First-principles data

Task: estimate the r²SCAN result for Bi5SbWO12 (P1) (biaxially strained by +4.5% in the (010) plane, cell otherwise fixed).
Answer: lowest zone-center optical phonon frequency (negative if imaginary) 47.96 cm⁻¹, average ε_∞ 5.221 and long-wavelength index of refraction (isotropic average) 2.285